Crystal	Symmetry	System	Method	Remark	Result
Ba6SbAsCl2Br4	I4/mmm, #139	-	PBEsol	-	m_h* (harmonic average over directions) 0.287 m₀; E_mix (ref. Ba3AsClBr2 and Ba3SbClBr2, both P4/mmm) -2.719 meV per atom
Bi2OS2	C2/m, #12	-	r2SCAN+rVV10	doubtful	m_h* (harmonic average over directions) 0.860 m₀
BiGaO3	Cm, #8	-	HSE06	-	m_h* (harmonic average over directions) 0.961 m₀
spinel Mg2GeO4	-	-	PBEsol	-	m_h* (harmonic average over directions) 0.897 m₀
BiSbSeTe2	R3m	-	rSCAN	-	m_h* (harmonic average over directions) 0.152 m₀
NaBaSrO6At	F-43m	-	HSE06	doubtful	m_h* (harmonic average over directions) 1.583 m₀
ordered In0.75Ga0.25Se	Pm, #6	two-dimensional crystal, 2 ML	rev-vdW-DF2	doubtful	m_h* (harmonic average over directions) 1.927 m₀
KCuSiC	P4mm	-	PBEsol	doubtful: the gap is so narrow that the bands may be inverted	m_h* (harmonic average over directions) 0.797 m₀
ordered CdS0.8Se0.2	I-4, #82	-	PBEsol	-	m_h* (harmonic average over directions) 0.243 m₀
SrPbSe2	R-3m, #166	-	MS0	-	m_h* (harmonic average over directions) 0.358 m₀
SrTiO3	R3m, #160	-	LDA	doubtful	m_h* (harmonic average over directions) 1.097 m₀
ordered Cd0.8Hg0.2Se	I-4m2, #119	-	r²SCAN	-	m_h* (harmonic average over directions) 0.175 m₀
RbCaF3	P4/mbm	-	SCAN+rVV10	doubtful	m_h* (harmonic average over directions) 4.139 m₀
Hf3Zr2S4Se6	Cm	-	rVV10	-	m_h* (harmonic average over directions) 0.581 m₀; G_H 23.28 GPa; VRH Young's modulus 57.56 GPa; Poisson's ratio from the Hill-averaged bulk and shear moduli 0.236
CaGa2SiN4	I-42m, #121	-	TASK	-	m_h* (harmonic average over directions) 1.037 m₀
Sb6S4Te5	Cm, #8	-	mBEEF	doubtful: the result may have an error that comes from the set-up or the analysis	m_h* (harmonic average over directions) 0.250 m₀